DFT results

L21 Fe2NbAl
functional: PBEsol, Reuss's bound at 300 K
PBEsol-calculated K_Reuss at 300 K: 222 GPa